Mg3La3Pt2Pd (space group P-62m), +0.5% biaxial strain in the (0001) plane
functional: r²SCAN
calculated band gap Eg: 0.00 eV

tetragonal Mn4Co3Pt (space group P4/mmm, no. 123)
functional: HSE
remark: doubtful: it includes the strain energy of another functional's geometry
enthalpy of formation: -0.13 eV atom⁻¹

Mg2ZnSe2Te (space group I-4m2), +3.38% shear strain between [100] and [001]
functional: RS-DDH
remark: doubtful: differences from other cells or methods may come from unequal k-meshes, smearings or other settings
calculated band gap Eg: 2.74 eV

tetragonal Cs2InCl5 (space group P4/mmm, no. 123)
functional: SevenNet-l3i5 (machine-learned potential)
atomic volume: 38.4 Å^3/atom

Hf2TeSH2Br2 (space group Pm)
functional: DFT-LDA
calculated band gap Eg: 1.45 eV

rhombohedral SrSiF6 (space group R-3, no. 148)
functional: GGA-PBEsol
volumetric mass density: 3.163 g/cc
mean nearest-neighbour distance: 1.787 Å
unit-cell edge length a: 5.428 Å
c-axis lattice parameter: 14.18 Å
average Si-site bond length (6 nearest neighbors): 1.698 Å

hexagonal Mg6MnAs2 (space group P-62m, no. 189), +1.5% [0001] uniaxial strain
functional: TPSS
atomic volume: 20.3 Å^3/atom

6H-SiC (space group P63mc)
functional: GGA-PBEsol
hole conductivity effective mass (directional harmonic mean): 0.623 mₑ
median photon energy hν for optical transitions: 7.186 eV
expt.: hole mass 1 m_e (6H, p-type, Hall measurements)